Calculated properties

Within optB88-vdW//rev-vdW-DF2, the reaction AlCl3* → AlCl2* + Cl* on Al/Ni-terminated NiAl(110) precovered with 7.5 Cl per nm² (cell cross-section 0.94 nm^2) (remark: the same calculation in rev-vdW-DF2 missed its lab check on clean surfaces' barriers; the barrier may be too high, as the path starts above the reactants' lowest state; the saddle has no imaginary mode on a rigid slab) is found to have an energy of the transition state less that on the clean surface, both relative to the gas of 1.68 eV.